{"formula": "GaAs", "case": "(110)-oriented slab, film thickness ~10 Å", "xc": "PBE", "cell length a [angstrom]": 4.079, "lattice parameter b [angstrom]": 5.768, "mean nearest-neighbor separation [angstrom]": 2.477, "height difference Δz between the highest and lowest atoms [angstrom]": 8.578}
{"formula": "LaAu3", "sg": "P6_3/mmc, hexagonal", "xc": "PBEsol", "cell length a [angstrom]": 6.504, "unit-cell parameter c [angstrom]": 4.716, "mass per unit volume [g/cm3]": 14.03, "mean nearest-neighbor separation [angstrom]": 2.961, "shortest nearest-neighbor distance [angstrom]": 2.905}
{"formula": "YCuAsP", "sg": "P4/nmm, tetragonal", "xc": "PBEsol", "cell length a [angstrom]": 3.780, "unit-cell parameter c [angstrom]": 9.637, "mass per unit volume [g/cm3]": 6.231, "mean nearest-neighbor separation [angstrom]": 2.580, "shortest nearest-neighbor distance [angstrom]": 2.397}
{"formula": "cubic BaSnO3", "sg": "Pm-3m, cubic", "case": "substitutional Sb impurity at the Sn site, 1 out of 8", "xc": "PBE", "cell length a [angstrom]": 4.195, "⟨d⟩ from the doped site to its 6 NNs [angstrom]": 2.045, "lattice volume change on a per-atom basis [%]": 1.145}
{"formula": "W3GeSi5", "sg": "Fmm2, orthorhombic", "xc": "PBEsol", "cell length a [angstrom]": 4.561, "lattice parameter b [angstrom]": 13.68, "unit-cell parameter c [angstrom]": 7.885}
{"formula": "CuAl2-type Ta2Ni", "sg": "I4/mcm, tetragonal", "case": "substitutional Co impurity at the Ni site, 12.5% Co-doped", "xc": "PBEsol", "cell length a [angstrom]": 6.148, "unit-cell parameter c [angstrom]": 4.825, "⟨d⟩ from the doped site to its 10 NNs [angstrom]": 2.561, "lattice volume change on a per-atom basis [%]": -0.106}
{"formula": "Mg3ZnO4", "sg": "Pm-3m, cubic", "xc": "PBE", "cell length a [angstrom]": 4.273}
{"formula": "zinc-blende CuCl", "sg": "F-43m, cubic", "xc": "PBE", "cell length a [angstrom]": 5.425, "mass per unit volume [g/cm3]": 4.118, "mean nearest-neighbor separation [angstrom]": 2.349, "mean separation ⟨d⟩ between copper and its 4 closest neighbors [angstrom]": 2.349, "experimental value": "a = 5.41 Å (cF8), density = 4.14 g/cm³ (cubic, 298 K)"}
{"formula": "hexagonal ZnTe", "sg": "P6_3mc, hexagonal", "xc": "PBE", "cell length a [angstrom]": 4.348, "unit-cell parameter c [angstrom]": 7.154, "mass per unit volume [g/cm3]": 5.472, "mean nearest-neighbor separation [angstrom]": 2.668, "shortest nearest-neighbor distance [angstrom]": 2.668, "experimental value": "a = 4.31, c = 7.09 Å (hexagonal high-temperature form, high-temperature form, above 430 C); ZnTe (zincblende, F-43m): density = 5.7 g/cm³"}
{"formula": "AgCuSn", "case": "(001)-oriented slab, film thickness ~13 Å", "xc": "PBEsol", "cell length a [angstrom]": 4.123, "mean nearest-neighbor separation [angstrom]": 2.693, "height difference Δz between the highest and lowest atoms [angstrom]": 10.07}
{"formula": "NaCuSe", "sg": "Cmme", "case": "Ni substituting for Cu, under +0.8% of biaxial strain in the (110) plane, 1 in 8", "xc": "PBE", "cell length a [angstrom]": 5.732, "lattice parameter b [angstrom]": 5.853, "unit-cell parameter c [angstrom]": 6.953, "⟨d⟩ from the doped site to its 12 NNs [angstrom]": 2.841, "lattice volume change on a per-atom basis [%]": -0.394}
{"formula": "ZrTiSe4", "sg": "P2/m", "case": "under +2.4% of biaxial strain in the (100) plane", "xc": "PBE+D3(BJ)", "cell length a [angstrom]": 5.861, "lattice parameter b [angstrom]": 3.700, "unit-cell parameter c [angstrom]": 6.415}